| Formula | Symmetry | Case | Theory | Distance from the Ag atom to its nearest neighbour, P (charge -2) [Å] | Displacement of the Ag atom from the lattice site (charge -2) [Å] |
|---|---|---|---|---|---|
| ordered In<sub>0.25</sub>Al<sub>0.75</sub>P | P-43m | Ag substitutional on In, ordered alloy | DD-RSH-CAM | 2.48 | 0.01 |